| Compound | Space group | Case | Method | Remark | Result |
|---|---|---|---|---|---|
| an O vacancy with added 2 H near the interface of amorphous Al2O3 on amorphous In3GaZn2O8 | - | 6.7 Å into the amorphous In3GaZn2O8 from interface 2 | DFT-r2SCAN | one site in one model; one charge is only metastable; the glass itself may hold the carrier; the passivant doesn't stay bonded at the defect; the defect moves or rebonds away from this site; an unsure charge correction; the same calculation in HSE06 missed its lab check | transition level above valence band of amorphous In3GaZn2O8 (+4/+2) 1.58 eV |
| C–Na pair (neutral atoms, isolated) | - | interaction energy as a fraction of the bare internuclear repulsion, lowest state identified | scalar-relativistic r2SCAN | not checked against measurements | screening function (0.7 Å apart) 0.0485; screening function (0.8 Å apart) 0.0348; screening function (0.9 Å apart) 0.0257; screening function (1 Å apart) 0.0195; screening function (1.1 Å apart) 0.0151; screening function (1.2 Å apart) 0.0117 |
| gas-phase reaction TaF4(NiPr2) → TaF4 + NiPr2 | - | - | a collision-limit estimate on ωB97M(2)//PBE0-D3(BJ) | not checked against measurements | log10 of an upper bound on the high-pressure rate constant in s⁻¹ (200 °C) -20.9; log10 of an upper bound on the high-pressure rate constant in s⁻¹ (300 °C) -13.7; log10 of an upper bound on the high-pressure rate constant in s⁻¹ (400 °C) -8.7 |
| interstitial O in amorphous InGaZnO4 (cooled at 3 K/ps) | - | at a site where it rests at charge 0 as a peroxide ion, with O bonded to Ga at 1.93 Å, Ga at 1.94 Å, and O bonded to In at 2.25 Å, Zn at 2.38 Å, Fermi level at the conduction band minimum, against ½O2 | DD-PBE0 | a learned potential made the glass; not checked against measurements, and a related check on crystals missed; one site in one model | formation energy (charge 0) 1.02 eV; formation energy (charge -2) -1.40 eV |
| a-InGaZnO (In:Ga:Zn = 4:1:1) with one O atom replaced by N | - | avg. over sites | HISS | a learned potential made the glass; not checked against measurements, and a related check on crystals missed; only 7 of 14 sites gave a value; the sites that gave a value needn't be typical | reaction energy of filling the O vacancy (negative if favourable) (from ½N2, charge 0 when empty and -1 when filled, Fermi level at the conduction band minimum) 0.43 eV |
| bare Si(001)-2×1 surface with one P atom occupying the closest equivalent top-layer position that has no bond to the site | - | reaction BH3(g) → BH2* + H* (dissociative adsorption) at the two atoms of one dimer (bare Si and bare Si), surface cell area 2.36 nm² | rev-vdW-DF2//r2SCAN+rVV10 | not checked against measurements | adsorption energy before reaction (negative if bound) -1.98 eV; reaction energy (from the separated reactants to the product) -1.98 eV |
| O vacancy near the interface of SiO2 on Si-strained Si0.75Ge0.25(001) | - | 2-coordinated site (all Si) in amorphous SiO2, 2.7 Å away from interface 1 | HISS | one site in one model; one charge is only metastable; not converged with the cell's size; the same calculation in HSE06 missed its lab check | transition level above valence band of Si0.75Ge0.25 (+2/+1) -0.53 eV; transition level above valence band of Si0.75Ge0.25 (+2/0) -1.74 eV |
| bixbyite indium oxide | Ia-3 | Fe_In, In site with O coordination number 6 and average bond distance 2.19 Å, supercell moment 4 μB for charge +1, 5 μB for charge 0 | DFT-r2SCAN | such barriers missed their lab check, and real ones can be far lower | classical capture barrier from the configuration-coordinate curves (electron capture at charge +1) 0.00 eV |
| the gas-phase reaction C6H5NH2 + Si(CH3)(OSiH3)3 → CH4 + Si(OSiH3)3(NHC6H5) | - | second reactant: a molecular model of a methyl; surface modeled: a low-k organosilicate | PW6B95-D3(BJ)//ωB97X-D3(BJ) | not checked against measurements | reaction enthalpy at 298 K -73.1 kJ/mol |
| single Rh atom on freestanding 1H-MoS2 monolayer with an S divacancy formed by removing the top and bottom S atoms of one column | - | as-landed position, N_sheet = 79 with PBC | HSE06+rVV10 on r2SCAN+rVV10 geometries | - | highest filled level relative to the vacuum (on the atom's side) -6.20 eV; lowest empty level relative to the vacuum (on the atom's side) -4.44 eV |
| gas-phase dissociative attachment (e + SiF3(OAc) → OAc + SiF3⁻) | - | - | PBE0-D3(BJ)//ωB97X-D3(BJ) | not checked against measurements | thermochemical threshold energy at 0 K 2.78 eV |
| the gas-phase reaction TiF4 → TiF3 + F | - | - | a collision-limit estimate on CCSD(T)//PBE0-D3(BJ) | not checked against measurements | log10 of an upper bound on the high-pressure rate constant in s⁻¹ (200 °C) -43.0; log10 of an upper bound on the high-pressure rate constant in s⁻¹ (300 °C) -32.4; log10 of an upper bound on the high-pressure rate constant in s⁻¹ (400 °C) -25.0 |